First-principles data

Within optB88-vdW//rev-vdW-DF2, the reaction Si3H8* → SiH3SiHSiH3* + H* on Si-terminated NiSi2(111) precovered with 8.7 Cl per nm² (1.15 nm² cell) (remark: the same calculation in rev-vdW-DF2 missed its lab check on clean surfaces' barriers; the surface itself rearranges) is found to have an activation energy (E_a) relative to the adsorbed reactant state of 1.81 eV, a reverse activation energy relative to the separately adsorbed products of 0.96 eV, an E_TS relative to the gas-phase reactant of 1.29 eV and a ΔE_a,app (covered − clean), with gas-phase reference states of 1.38 eV.
Within ωB97M-V/SMD//B3LYP-D4, H3PO4 attack on a Ga(OH)2(H2O)-PH2 cluster representing GaP with Ga–P bond rupture in aqueous medium (1 supplementary explicit water, [etchant] 1 mol/L, the new group coordinating to the metal as the first step) (remark: this method missed its lab check; includes the metal's uptake of water; the metal may hold too few waters) is found to have an E_elec(PC) rel. to isolated reactants of -92.4 kJ/mol.
Within HSE06, As on Al's site in α-Al2O3 [R-3c] (net spin 0 μB at charge 0 and 1 μB at charge -1) (remark: such energies were too low in their lab check) is found to have a vertical photoionisation energy for electron release from charge state -1 of 4.13 eV and a vertical emission energy for radiative capture of a hole by the defect in charge state -1 of 3.99 eV.
Within DD-r2SCAN, the complex formed by an As vacancy and a N-for-As substitution in zinc-blende gallium arsenide [F-43m] (total magnetic moment 0 μB for q = +3 and 1 μB for q = +2) (remark: one charge is never the lowest (negative U); other motions may carry the capture; such barriers missed their lab check, and real ones can be far lower) is found to have a Marcus barrier for conduction-band electron capture by the +3 charge state of 0.34 eV.